Calculated properties

antipolar orthorhombic (Pbca) HfO2 doped with 12.5 cat.% Gd, charge-compensated by oxygen vacancies on 3.12% of the O sites, Hf28Gd4O62 SQS supercell, one configuration, matched to the polar phase's (001) plane at 0% biaxial strain, own lowest-energy orientation | r2SCAN+rVV10 | average volume per cation 34.02 Å³ | average in-plane stress (positive = tensile, negative = compressive) 0.7 GPa
non-crystalline In-Zn oxide of metal composition In:Zn = 2:1, In atom (bonded to 5 O and 1 H; to 6 O without the defect; 1.98 Å from the defect) at interstitial H (charge -1; as H on metal; nearest metals Zn at 2.0 Å, In at 2.0 Å, Zn at 2.0 Å, Zn at 2.3 Å and Zn at 3.1 Å) | r²SCAN (remark: such values missed their lab check, which had only other elements; a learned potential made the glass; it may ionize in a larger cell; usually not the lowest form at this charge) | C_Q(¹¹⁵In) -154 MHz | electric field gradient asymmetry parameter 0.81
SiGe (F-43m) with Be on 1.56% of the Si sites (3.7×10²⁰ cm⁻³), ordered alloy, periodic array of neutral dopants, at the undoped r2SCAN lattice, no spin-orbit coupling | r²SCAN (remark: not checked against measurements) | VBM shift upon doping, with host-core alignment 0.113 eV | unfolded spectral weight of the valence band maximum 93 % | Be contribution to the valence band maximum 2.2 % | shift of the conduction band minimum on doping, referenced to the host atomic cores 0.046 eV | CBM spectral weight 99 % | fraction of the conduction band edge state on beryllium 0.2 %
the reaction CHCHO* + O* → CHCO* + OH* on Rh(100) | harmonic transition-state theory on rev-vdW-DF2 (remark: this method missed its lab check on barriers) | log10 of the forward rate constant in s⁻¹ at 200 °C, per site at unit coverages -2.3 | log10 of the forward rate constant in s⁻¹ at 300 °C, per site at unit coverages 0.3 | log10 of the forward rate constant in s⁻¹ at 400 °C, per site at unit coverages 2.2 | lg(k_rev/s⁻¹) at 300 °C, site-normalised, unit coverages -2.1